DFT results

compound  case  functional  remark  shortest edge length of the pseudo-cubic unit cell [Å]  intermediate axis length of the pseudocubic unit cell [Å]  longest edge of the pseudocubic cell [Å]
Mg-doped tetragonal (P42/nmc) ZrO₂ with Mg on 3.12% of cation sites and compensating vacancies on 1.56% of O sites  clamped to the polar phase's (111) plane at +2% biaxial strain, in its own lowest orientation, one quasi-random Zr31MgO63 cell  r²SCAN  not checked against measurements; the tetragonal cell is distorted, and is tetragonal only on average  5.124  5.129  5.248
tetragonal (P42/nmc) Hf₀.₅Zr₀.₅O₂ co-doped with 3.12 at.% La and 3.12 at.% Ta (cation basis)  stress-free, one quasi-random Hf15Zr15LaTaO64 cell  HSE  not checked against measurements  5.084  5.088  5.220
m-HfO₂ (space group P21/c) with substitutional La at 3.12% and Gd at 3.12% of cation sites plus charge-compensating vacancies at 1.56% of O sites  stress-free, one quasi-random Hf30LaGdO63 cell  GGA-PBEsol  not checked against measurements  5.121  5.205  5.292
antipolar Pbca phase of Hf₀.₅Zr₀.₅O₂ with Fe substituted on 18.8% of the cation sites and 4.69% of the O sites vacant for charge compensation  stress-free, one quasi-random Hf13Zr13Fe6O61 cell  r²SCAN  not checked against measurements  5.010  5.066  5.210
tetragonal (P42/nmc) ZrO2 with uncompensated vacancies on 1.56% of the O sites  clamped to the polar phase's (001) plane at 0% biaxial strain, in its own lowest orientation, Zr32O63 cell  DFT-LDA  not checked against measurements  5.016  5.017  5.213
antipolar Pbca phase of HfO₂ with 50% Zr substitution on the cation sublattice  stress-free, one quasi-random Hf16Zr16O64 cell  r²SCAN  -  5.026  5.080  5.249
Ba-doped monoclinic HfO₂ (P21/c) with Ba on 3.12% of cation sites and charge-compensating vacancies on 1.56% of O sites  clamped to the polar phase's (001) plane at -1% biaxial strain, in its own lowest orientation, one quasi-random Hf31BaO63 cell  r2SCAN+rVV10  not checked against measurements  4.969  5.200  5.294
Sm-doped monoclinic ZrO₂ (P21/c) with Sm on 6.25% of cation sites and charge-compensating vacancies on 1.56% of O sites  stress-free, one quasi-random Zr30Sm2O63 cell  r2SCAN+rVV10  not checked against measurements  5.178  5.236  5.337